Simulation summary

Within DFT-PBEsol, Mg₂CdO₃ (P3̄m1) (+0.8% equibiaxial strain in (101̄0)) is found to have an energy relative to the unstrained cell of 1.159 meV/atom and a mean in-plane stress, positive in tension of 2.420 GPa.
Within PET-MAD-S 1.6+D3(BJ) (machine-learned potential), PoTeSe4 (P2/m) (+1.8% shear strain between [100] and [010]) is found to have an energy relative to the unstrained cell of 0.645 meV/atom and a shear stress of 0.396 GPa.
Within MACE-MPA-0 (machine-learned potential), PtPdNi₂Si₂ (P4mm) (+0.8% uniaxial strain parallel to [001]) is found to have an energy relative to the unstrained cell of 0.526 meV/atom and a uniaxial stress, positive in tension of 1.634 GPa.
strontium aluminum niobate (Fm3̄m) (+3% uniaxial strain parallel to [111]) was studied in PET-MAD-S 1.6+D3(BJ) (machine-learned potential), where its energy relative to the unstrained cell equals 9.464 meV/atom and its uniaxial stress, positive in tension equals 8.525 GPa.
ZnCdAt4 (P2221) (+5.4% shear strain between [010] and [001]) was studied in DFT-PBEsol, where its energy relative to the unstrained cell equals 3.431 meV/atom and its shear stress equals 0.500 GPa.
Within MS2, beta-cristobalite SiO2 (I-42d) (+1.6% biaxial strain in the (001) plane, other dimensions held) is found to have an energy relative to the unstrained cell of 1.019 meV/atom and a mean in-plane stress, positive in tension of 0.788 GPa.
Li₇TaO₆ (R3) (-2.25% equibiaxial strain in (112̄0)) was studied in r2SCAN+SOC, where its energy relative to the unstrained cell equals 5.814 meV/atom and its mean in-plane stress, positive in tension equals -4.545 GPa.
Within DFT-r2SCAN, InAl₂P₃ (I4̄m2) (+3% uniaxial strain parallel to [001]) is found to have an energy relative to the unstrained cell of 5.089 meV/atom and a uniaxial stress, positive in tension of 2.560 GPa.
Sn₃Pb₂Si₃ (P3m1) (biaxially strained by +1% in the (101̄0) plane, cell otherwise fixed) was studied in PBEsol+D3(BJ), where its energy relative to the unstrained cell equals 2.258 meV/atom and its mean in-plane stress, positive in tension equals 1.188 GPa.
Sc₄Au₃In (R3̄m) (biaxially strained by +2% in the (101̄0) plane, cell otherwise fixed) was studied in PET-OMat-S (machine-learned potential), where its energy relative to the unstrained cell equals 9.713 meV/atom and its mean in-plane stress, positive in tension equals 3.612 GPa.
Within rigid-ion Morse (force field), Zr₃GeO₈ (I4̄2m) (-2% equibiaxial strain in (110)) is found to have an energy relative to the unstrained cell of 10.16 meV/atom and a mean in-plane stress, positive in tension of -7.724 GPa.
BeCdGeS₃O (P1) (+1% equibiaxial strain in (010)) was studied in DFT-r2SCAN, where its energy relative to the unstrained cell equals 1.291 meV/atom and its mean in-plane stress, positive in tension equals 1.091 GPa.